Cs2KBiCl6 (P21/c) by a fit to the RPA's screening (on r2SCAN's bands) => screening wavenumber 1.20 Å⁻¹
CsLiCdS2 (No. 119) by a fit to the RPA's screening (on r2SCAN's bands) => screening wavenumber 1.22 Å⁻¹
MgIBr (No. 164) by a fit to the RPA's screening (on r2SCAN's bands) => screening wavenumber 1.19 Å⁻¹
NH4K3I4 (No. 217) by a fit to the RPA's screening (on r2SCAN's bands) => screening wavenumber 1.18 Å⁻¹
Ca5Sb3F (Pnma) by a fit to the RPA's screening (on r2SCAN's bands) => screening wavenumber 1.16 Å⁻¹
ordered Mg0.5Zn0.5S (No. 122) by a fit to the RPA's screening (on r2SCAN's bands) => screening wavenumber 1.23 Å⁻¹
LiZn2AlSe4 (No. 82) by a fit to the RPA's screening (on r2SCAN's bands) => screening wavenumber 1.19 Å⁻¹
MgZnSeS (No. 156) by a fit to the RPA's screening (on r2SCAN's bands) => screening wavenumber 1.21 Å⁻¹
BiICl2 (No. 2) by a fit to the RPA's screening (on r2SCAN's bands) => screening wavenumber 1.14 Å⁻¹
ZnBeS2 (I-42d) by a fit to the RPA's screening (on r2SCAN's bands) => screening wavenumber 1.32 Å⁻¹
PbCdBr3 (No. 148) by a fit to the RPA's screening (on r2SCAN's bands) => screening wavenumber 1.15 Å⁻¹
ZnBe2S3 (Imm2) by a fit to the RPA's screening (on r2SCAN's bands) => screening wavenumber 1.32 Å⁻¹
Ba2InSbTe5 (No. 36) by a fit to the RPA's screening (on r2SCAN's bands) => screening wavenumber 1.15 Å⁻¹
CaMg2Cl6 (P-31m) by a fit to the RPA's screening (on r2SCAN's bands) => screening wavenumber 1.30 Å⁻¹
LiBe2AlSe4 (No. 7) by a fit to the RPA's screening (on r2SCAN's bands) => screening wavenumber 1.22 Å⁻¹
magnesium iodide (MgI2) (No. 137) by a fit to the RPA's screening (on r2SCAN's bands) => screening wavenumber 1.13 Å⁻¹
NaBiCl6 (R-3) by a fit to the RPA's screening (on r2SCAN's bands) => screening wavenumber 1.18 Å⁻¹
CaPb(BO3)2 (No. 148) by a fit to the RPA's screening (on r2SCAN's bands) => screening wavenumber 1.42 Å⁻¹
Cu3TaTe4 (P-43m) by a fit to the RPA's screening (on r2SCAN's bands) => screening wavenumber 1.24 Å⁻¹
lead bromide (PbBr2) (No. 164) by a fit to the RPA's screening (on r2SCAN's bands) => screening wavenumber 1.13 Å⁻¹
K2HfO3 (Pnma) by a fit to the RPA's screening (on r2SCAN's bands) => screening wavenumber 1.35 Å⁻¹
LiAgF6 (No. 148) by a fit to the RPA's screening (on r2SCAN's bands) => screening wavenumber 1.32 Å⁻¹
rock-salt CsCl (Fm-3m) by a fit to the RPA's screening (on r2SCAN's bands) => screening wavenumber 1.22 Å⁻¹
KMg2InCl6 (No. 123) by a fit to the RPA's screening (on r2SCAN's bands) => screening wavenumber 1.26 Å⁻¹